Calculated properties

## α-cristobalite SiO2(101) with 4.9 single silanols per nm², reaction O-SiH(NMe2)2* + NH2 → O-Si(NMe2)2* + NH3 (hydrogen abstraction by a radical; following O-H* + SiH(NMe2)3 → O-SiH(NMe2)2* + HNMe2; the grafted Si is bonded to one O of the surface), 1.63 nm² cell
transition-state theory on r²SCAN+rVV10 results
remark: not checked against measurements; depends by tenths of an eV on whether the radical is hydrogen-bonded; depends on whether the radical takes a hydrogen bond
log10 of the reaction rate per free site (s⁻¹) from the gas phase at 1 Torr and 200 °C: 5.0
log10 of the reaction rate per free site (s⁻¹) from the gas phase at 1 Torr and 300 °C: 4.6
log10 of the reaction rate per free site (s⁻¹) from the gas phase at 1 Torr and 400 °C: 4.3

## 4H-SiC(0001) surface with each topmost Si atom terminated by one F atom, etch step (*C)3SiF + HF(g) → (*C)2SiF2 + *CH (HF breaking the Si-C back bond), lateral cell size: 0.98 nm²
transition-state theory on r²SCAN+rVV10 results
remark: this method missed its lab check on barriers; on the hexagonally stacked one of this polytype's two terraces
log10 of the reaction rate per free site in s⁻¹ from the gas phase at 1 Torr and 25 °C: -38.0
log10 of the reaction rate per free site in s⁻¹ from the gas phase at 1 Torr and 250 °C: -20.8
log10 of the reaction rate per free site in s⁻¹ from the gas phase at 1 Torr and 600 °C: -11.5
log10 of the elementary-step rate constant in s⁻¹ from the adsorbed state at T = 25 °C: -31.4

## hydrogen-passivated (2×1) reconstruction of the silicon (001) surface, outside the reaction site, reaction SbH3(g) → SbH2* + H* (dissociative adsorption) at the two atoms of one dimer (bare Si and bare Si), 2.36 nm² simulation cell
transition-state theory on r²SCAN+rVV10 results
remark: this method missed its lab check on barriers
log10 of the reaction rate per free site in s⁻¹ from the gas at 1 Torr and 600 °C: 4.4
log10 of the reaction rate per free site in s⁻¹ from the gas at 1 Torr and 800 °C: 4.2
log10 of the reaction rate per free site in s⁻¹ from the gas at 1 Torr and 1000 °C: 4.0
log10 k<sub>ads</sub>→TS (k in s⁻¹) at 400 °C: 10.2
log10 k<sub>ads</sub>→TS (k in s⁻¹) at 600 °C: 10.8
log10 k<sub>ads</sub>→TS (k in s⁻¹) at 800 °C: 11.2

## β-Si<sub>3</sub>N<sub>4</sub>(0001) substrate with reactive-site densities of 6.0 NH<sub>2</sub>/nm² and 6.0 NH/nm², reaction N-SiH2Cl* + NH3 → N-SiH2(NH2)* + HCl (co-reactant's ligand exchange; following N-H* + SiH2Cl2 → N-SiH2Cl* + HCl; the grafted Si is bonded to one NH of the surface), 1.50 nm² simulation cell
transition-state theory on RPBE//r²SCAN+rVV10 results
remark: r2SCAN+rVV10 missed its lab check on barriers; the products lie above the transition state
log10 of the reaction rate per free site in s⁻¹ from the gas at 1 Torr and 100 °C: -6.8
log10 of the reaction rate per free site in s⁻¹ from the gas at 1 Torr and 200 °C: -4.9
log10 of the reaction rate per free site in s⁻¹ from the gas at 1 Torr and 300 °C: -3.7
log10 of the reaction rate per free site in s⁻¹ from the gas at 1 Torr and 400 °C: -2.8

## otherwise H-covered Ge(001)-2×1, reaction SiH2Cl2(g) → SiH2Cl* + Cl* (dissociative adsorption; SiH2Cl goes to the Ge atom and Cl to the Sn atom) at the two atoms of one dimer (bare Ge and bare Sn), 2.56 nm² cell
transition-state theory on RPBE//r²SCAN+rVV10 results
remark: r2SCAN+rVV10 missed its lab check on barriers; a barrierless path may exist
log10 of the reaction rate per free site in s⁻¹ from the gas at 1 Torr and 300 °C: -6.2
log10 of the reaction rate per free site in s⁻¹ from the gas at 1 Torr and 400 °C: -5.1
log10 of the reaction rate per free site in s⁻¹ from the gas at 1 Torr and 500 °C: -4.2

## dimerized Ge(100)-(2×1), θ(H) = 1 ML, one H on every dimer atom, reaction Ge-H* + HfCl4 → Ge-HfCl3* + HCl (ligand exchange on a hydrogen-ended surface), 1.28 nm² simulation cell
transition-state theory on rev-vdW-DF2//r²SCAN+rVV10 results
remark: not checked against measurements; the products lie above the transition state
log10 of the reaction rate per free site in s⁻¹ from the gas at 1 Torr and 100 °C: -11.4
log10 of the reaction rate per free site in s⁻¹ from the gas at 1 Torr and 200 °C: -8.6
log10 of the reaction rate per free site in s⁻¹ from the gas at 1 Torr and 300 °C: -6.8
log10 of the reaction rate per free site in s⁻¹ from the gas at 1 Torr and 400 °C: -5.5
log10 k<sub>ads</sub>→TS (k in s⁻¹) at 100 °C: -5.3
log10 k<sub>ads</sub>→TS (k in s⁻¹) at 200 °C: -1.4

## otherwise H-covered Si(001)-2×1, with one Ge atom in the nearest like top site that isn't bonded to the site, reaction Si2H6(g) → SiH3* + SiH3* (dissociative adsorption) at the two atoms of one dimer (bare Si and bare Si), 2.36 nm² cell
transition-state theory on RPBE//r²SCAN+rVV10 results
remark: r2SCAN+rVV10 missed its lab check on barriers
log10 of the reaction rate per free site in s⁻¹ from the gas at 1 Torr and 400 °C: -5.3
log10 of the reaction rate per free site in s⁻¹ from the gas at 1 Torr and 600 °C: -3.7
log10 of the reaction rate per free site in s⁻¹ from the gas at 1 Torr and 800 °C: -2.6
log10 of the reaction rate per free site in s⁻¹ from the gas at 1 Torr and 1000 °C: -1.8

## clean GaN(11-20), reaction GeH4(g) → GeH3* + H* (dissociative adsorption; GeH3 goes to the Ga atom and H to the N atom) at two bonded surface atoms (bare Ga and bare N), 1.14 nm² cell
transition-state theory on RPBE//r²SCAN+rVV10 results
remark: r2SCAN+rVV10 missed its lab check on barriers
log10 of the reaction rate per free site (s⁻¹) from the gas phase at 1 Torr and 700 °C: -1.7
log10 of the reaction rate per free site (s⁻¹) from the gas phase at 1 Torr and 900 °C: -0.8
log10 of the reaction rate per free site (s⁻¹) from the gas phase at 1 Torr and 1100 °C: -0.1